Computed values

When a neutral In-on-Al antisite (site 2 of 3) in Al3Ga3In2Sb8 (P1) (relative to the pure elements, supercell of 32 atoms) is calculated with PET-MAD-S 1.6+D3(BJ) (machine-learned potential), the formation energy is 0.11 eV.